Crystal; Symmetry; Case; Method; Remark; Result
the gas-phase dissociative ionization e⁻ + TiCpBr2 → TiBr2 + Cp⁺ + 2 e⁻; -; -; B2GP-PLYP-D3(BJ)//ωB97X-D3(BJ); not checked against measurements; thermochemical threshold Eth(0 K) 12.33 eV
amorphous Al2O3 with a surface OH density of 7.2 nm⁻²; -; "surface O atom (bonded to H and Al, and to Al of the adsorbate; 0.2 Å below the adsorbate-free surface's top heavy atom) beside intact adsorbed AlHMe2, coverage 0.90 per nm²"; r2SCAN ΔSCF on r2SCAN+rVV10 geometries; "its lab check passed, but had no case like this; one small patch, and a learned potential made the glass; the surface is metastable, as it has a lower form; a bond of the surface opens"; "EB(O 1s) (adsorbate-free surface E_vac = 0, calibrated to one experimental line) 538.07 eV; O 1s CLS relative to the substrate component 2.04 eV; initial-state contribution to the substrate-referenced oxygen 1s binding-energy shift 1.08 eV; relaxation contribution to the O 1s chemical shift with respect to the substrate peak 0.96 eV"
wurtzite GaN; P63mc; Sc on Ga's site next to a vacancy of Ga, net spin 3 μB at charge 0 and 2 μB at charge -1; HSE06; "the spin is unsure; such barriers missed their lab check, and real ones can be far lower"; non-radiative hole-capture barrier by Marcus theory, starting from charge state -1 0.30 eV
aqueous cleavage of the Si-C bond of SiF-CH2 at a corner of the cage Si4(CH2)6, whose other corners bear H (a cluster model of SiC) by HF2⁻; -; 3 further explicit waters, etchant at 1 mol/L, associative path; PBE0-D3(BJ)/SMD//B3LYP-D4; this method missed its lab check; "effective activation Gibbs energy at 25 °C (maximum rise above the lowest preceding minimum, reactants included) 166.8 kJ mol⁻¹; log10 of the Eyring rate constant per bond (s⁻¹) at 25 °C and 1 M etchant -16.4"
bare Co(0001) surface; -; "reaction CoCp2 → C10H9Co* + H* (by C-H scission; CoCp2 = bis(cyclopentadienyl)cobalt), 0.84 nm² cell"; RPBE//r2SCAN+rVV10; not checked against measurements; ΔE, separated reactants → adsorbed products -0.16 eV
CH3CCH* dissociation to CH3CC* + H* at the (321) surface of molybdenum; -; -; rev-vdW-DF2; this method missed its lab check; "activation energy (Ea) relative to the adsorbed reactant state 0.65 eV; energy of the activated complex relative to the reactant in the gas phase -3.08 eV"
bixbyite Y2O3; -; pair made of a vacancy on the oxygen sublattice and a substitutional silicon impurity at the yttrium site (V_O–Si_Y), in its lowest form at each charge; HSE06; not checked against measurements; "formation enthalpy change ΔHf of the defect (q = +1, EF = E_VBM) at -1.5% hydrostatic volumetric strain -132 meV; formation enthalpy change ΔHf of the defect (q = +1, EF = E_VBM) at +1.5% hydrostatic volumetric strain 112 meV; formation energy relative to the unstrained crystal at -2% biaxial strain in the (001) plane, most stable orientation, defect charge +1, Fermi energy at the valence band edge -245 meV; formation energy relative to the unstrained crystal at +2% biaxial strain in the (001) plane, most stable orientation, defect charge +1, Fermi energy at the valence band edge 80 meV; strain-induced shift in formation energy for the lowest-energy defect orientation, uniaxial stress along [110], -1% strain, q = +1, EF = E_VBM -62 meV; strain-induced shift in formation energy for the lowest-energy defect orientation, uniaxial stress along [110], +1% strain, q = +1, EF = E_VBM 6 meV"
CHCHCHC adsorbate on the Al/Ni-terminated NiAl(110) facet; -; -; rev-vdW-DF2; -; "adsorbate net charge from Bader charge analysis -1.97 e; adsorbate-induced work function change, one adsorbate per 0.94 nm² -0.44 eV; highest harmonic wavenumber of the adsorbate 3039 cm-1"
AlAs; -; oxygen interstitial (O_i); DD-RSH-CAM; "a further charge may be stable; a lower state may be missing; this method missed its lab check"; "most positive thermodynamically stable charge state 0.00 e; lowest stable charge state -2 e"
the reaction RuO(C6H6)* → Ru(C6H6)* + O* on Ru(0001); -; -; harmonic transition-state theory on optB88-vdW//rev-vdW-DF2; the same calculation in rev-vdW-DF2 missed its lab check on barriers; "base-10 logarithm of the forward reaction rate constant in s⁻¹ at 200 °C 11.4; base-10 logarithm of the forward reaction rate constant in s⁻¹ at 300 °C 11.8; base-10 logarithm of the forward reaction rate constant in s⁻¹ at 400 °C 12.0; log10 of the backward rate constant in site⁻¹ s⁻¹ at 300 °C and unit coverages 5.5"
H2 adsorbed on Cu(111); -; -; r2SCAN+rVV10//rev-vdW-DF2; the same calculation in rev-vdW-DF2 missed its lab check; adsorption energy (negative values indicate binding) -0.05 eV
single layer of NbOI2-type NbOBr2; -; at +4% strain along the halogen-bridged axis with the other axis held, relaxed from a polar start; r2SCAN+rVV10; not checked against measurements; "2D stress along the metal-oxygen chain axis (positive if tensile) 0.24 N/m; 2D stress along the halogen-bridged axis (positive if tensile) 2.67 N/m"
water attack on cluster-modeled SiGe (SiH2(OH)-Ge(SiH3)3) with Si-Ge bond rupture in aqueous solution; -; 3 further explicit waters, in pure water, associative path; LC-ωPBE-D3(BJ)/SMD//B3LYP-D4; "this method missed its lab check; the change with temperature is unreliable; ωB97M-V's barriers for Ge and SiGe are far above those from measured etch rates"; "log10 of the per-bond transition state theory rate in s⁻¹ at 80 °C in pure H2O 0.7; log10 of the per-bond transition state theory rate in s⁻¹ at 160 °C in pure H2O 1.6"
interstitial F in amorphous In-Ga-Zn oxide (In:Ga:Zn = 1:1:2); -; at a site where it rests at charge -1 as a fluoride ion, with F bonded to Ga at 1.95 Å, In at 2.38 Å, In at 2.39 Å, Fermi level at the conduction band minimum, against ½F2; HSE06 (relaxed in HSE06); "a learned potential made the glass; not checked against measurements; one site in one model"; ΔEf (charge -1) -3.16 eV
bare W(110); -; (benzene)(1,3-cyclohexadiene)ruthenium adsorbed, 1.13 nm² cell; optB88-vdW//r2SCAN+rVV10; "not checked against measurements; crowded by its periodic images; the adsorbed molecule has a nearly broken bond"; E_ads of the molecule (negative = bound) -4.21 eV
SiO2(101) (α-cristobalite, single SiOH: 4.9 nm⁻²); -; "C atom (in a molecule with no bond to the surface; bonded to 3 H and C; one of 4 alike) of intact adsorbed SiH3(NiPr2), coverage 0.61 per nm²"; r2SCAN ΔSCF on r2SCAN+rVV10 geometries; its lab check passed, but had no case like this; EB(C 1s) (adsorbate-free surface E_vac = 0, calibrated to one experimental line) 290.29 eV
orthorhombic Hf0.5Zr0.5O2(100) on amorphous SiO2; -; "O vacancy (charge 0; 1.8 Å into the orthorhombic Hf0.5Zr0.5O2 from the interface; nearest its centre are Zr at 1.8 Å, Hf at 2.0 Å and Zr at 2.2 Å) in a stack"; PBEsol on HSE06 geometries; "atoms' shifts narrowly missed their lab check; one small model of the interface; the alloy is an ordered stand-in"; "initial-state contribution to the defect-induced Zr 3d binding-energy shift of an atom 1.8 Å from the defect's center -0.15 eV; initial-state contribution to the defect-induced Hf 4f binding-energy shift of an atom 2.0 Å from the defect's center -0.05 eV; initial-state contribution to the defect-induced Zr 3d binding-energy shift of an atom 2.2 Å from the defect's center -0.44 eV; defect-induced O 1s core-level binding energy shift (initial-state approximation, single atom at 2.4 Å from the defect centre, lower-valued of 2 groups there) 0.16 eV; initial-state O 1s core-electron binding energy shift (ΔCEBE) induced by the defect on one atom lying 2.4 Å from its centre, the higher in value of 2 classes at that radius 0.32 eV; initial-state contribution to the defect-induced O 1s binding-energy shift of an atom 2.5 Å from the defect's center 0.14 eV"
gaseous HfCl3(OSiMe3)⁻; -; doublet, anion of: trichloro(trimethylsiloxo)hafnium; ωB97X-D3(BJ); -; zero-point vibrational energy 3.221 eV
2H-WSe2 (space group P63/mmc) with As replacing 1% of the Se atoms (3.2×10²⁰ cm⁻³); -; bulk layered crystal, periodic array of neutral dopants, at the undoped r2SCAN+rVV10 lattice, no spin-orbit coupling; TASK on r2SCAN+rVV10 geometries; the same calculation in HSE06 missed its lab check; theoretical shift in bandgap energy from the undoped to the doped crystal (host-like band edges) -0.035 eV
the gas-phase dissociation Pt(acac)2 → Pt(acac) + acac; -; acac: acetylacetonato; PBE0-D3(BJ)//ωB97X-D3(BJ); not checked against measurements; bond dissociation energy at 0 K 4.83 eV
4H-SiC (P63mc) doped with aluminum to 1.3×10²¹ cm⁻³ (2.78% of the carbon sites); -; periodic array of neutral dopants, site beside 4 Si (quasi-cubic), at the undoped r2SCAN lattice, site symmetry 3m, no spin-orbit coupling; HSE06 on r2SCAN geometries; not checked against measurements; theoretical Eg (undoped host) 3.137 eV
quartz-type GeO2; -; pair made of a hydrogen interstitial and a vacancy on the oxygen sublattice (H_i–V_O), charge 0, spin 1/2, about C1 symmetry, nucleus: O with 2 Ge at 1.73 to 1.78 Å, 3.97 Å from the atom with the most spin; HSE06; this charge is never the stable one; "principal component of A(¹⁷O) with the smallest absolute value -51.8 MHz; ¹⁷O A-tensor eigenvalue of intermediate magnitude -52.6 MHz; ¹⁷O principal hyperfine coupling constant (largest in magnitude) -83.6 MHz; core-polarisation term of the isotropic ¹⁷O HFCC 7.47 MHz"
ordered Hf0.5Zr0.5O2; Pc, No. 7; pair made of a hydrogen interstitial and a substitutional fluorine impurity at the oxygen site (H_i–F_O), polar orthorhombic phase, Hf and Zr in alternate (001) planes, charge 0, at a 3-fold site of O, C1 symmetry, atom: the defect's H, with 1 Hf, 1 F, 1 Zr and 4 O as neighbours; r2SCAN; -; "largest wavenumber from the one-atom partial Hessian (rest of the lattice frozen) 1547 cm-1; single-atom vibrational frequency along the axis of intermediate stiffness with all other atoms frozen 1192 cm-1; Einstein-oscillator wavenumber ν̃_E for one atom vibrating along its axis of smallest force constant in an otherwise rigid lattice 1018 cm-1"
a Ge dangling bond (backed by three Ge) near the interface of GeO2 on Ge(111); -; 1.0 Å into the Ge from interface 1; HSE06; "one site in one model; this method missed its lab check"; 73Ge isotropic hyperfine interaction at the main spin-bearing atom, charge state 0 -164.3 MHz